First-principles data

* Li5PO (P4/mmm): SCAN electron effective mass 0.48 m_e
* ordered Al0.25Ga0.75O (C2): DFT-PBEsol static dielectric constant ε_0 15
* hexagonal lithium phosphide (P63/mmc): HSE06@PBE calculated bandgap 1.3 eV
* La2YScO6 (P-6m2): revPBE0+SOC calculated min. direct gap 3.828 eV